Computed values

At the r2SCAN level, the 13 O atoms (those within 4 Å of the defect) at an O vacancy (charge 0; the missing O was bonded to 2 In and 1 Ga; nearest metals Ga at 1.7 Å, In at 1.9 Å, In at 2.7 Å, In at 3.5 Å and In at 3.6 Å) in non-crystalline InGaZnO4 (remark: not checked against measurements; a learned potential made the glass) shows an initial-state ⟨E_B(defect) − E_B(no defect)⟩ for the O 1s level of the same atoms of -0.02 eV.